DFT results

Compound & Space group & Case & Theory & Remark & Result \\
\hline
B1 ZrC & - & Rh substituting for Zr, site fraction 1/16 & r2SCAN & - & density of states N(E) averaged over approximately E$_F$ ± 0.4 eV 0.249 states/eV per atom \\
Co$_7$Cu & Fm-3m, no. 225 & neutral Co on the Cu site, 32-atom supercell & mBEEF & - & density of states N(E) averaged over approximately E$_F$ ± 0.4 eV 0.775 states/eV per atom; spin polarization near the Fermi level -66.97 %; total magnetic moment per cell 51.87 Bohr magnetons; largest local spin magnetic moment μ$_{spin}$ 1.848 Bohr magnetons \\
TaZn$_3$ & P4/mmm, no. 123 & Al substituting for Zn (next to 4 Ta and 8 Zn), site fraction 1/24 & HSE06 & - & density of states N(E) averaged over approximately E$_F$ ± 0.4 eV 0.230 states/eV per atom \\
TiTaSi & P31m & neutral Ta-on-Ti antisite, 27-atom cell & LDA & - & density of states N(E) averaged over approximately E$_F$ ± 0.4 eV 0.805 states/eV per atom \\
WMo$_2$Cr & P4/mmm, no. 123 & Nb substituting for Mo, site fraction 1/16 & PBEsol & - & density of states N(E) averaged over approximately E$_F$ ± 0.4 eV 0.695 states/eV per atom \\
Pt$_5$AgZn$_6$ & Cmmm, no. 65 & neutral Pt-site vacancy (site 3 of 3), 36-atom supercell & HSE06 & - & density of states N(E) averaged over approximately E$_F$ ± 0.4 eV 0.184 states/eV per atom \\
MoRuCoSi$_3$ & R3m, no. 160 & - & r²SCAN+rVV10 & - & density of states N(E) averaged over approximately E$_F$ ± 0.4 eV 0.332 states/eV per atom \\
TaW$_3$S$_4$Se$_4$ & Cm, no. 8 & - & r²SCAN+D3(BJ) & - & density of states N(E) averaged over approximately E$_F$ ± 0.4 eV 0.253 states/eV per atom \\
Pt12AuSb3 & P4/mmm & Zn substituting for Pt (site 1 of 5), 1 in 24 & r2SCAN & - & density of states N(E) averaged over approximately E$_F$ ± 0.4 eV 0.467 states/eV per atom \\
BaAg$_{12}$ & C2/m, no. 12 & - & HISS & doubtful & density of states N(E) averaged over approximately E$_F$ ± 0.4 eV 0.226 states/eV per atom \\
Co2AlSi2 & P-3m1 & Ag substituting for Co, 1 in 12 & rMS-RPBEl & - & density of states N(E) averaged over approximately E$_F$ ± 0.4 eV 0.263 states/eV per atom \\
HfNb2Al2 & P4/mbm & Hg substituting for Al, 1 in 12 & r2SCAN & - & density of states N(E) averaged over approximately E$_F$ ± 0.4 eV 0.666 states/eV per atom \\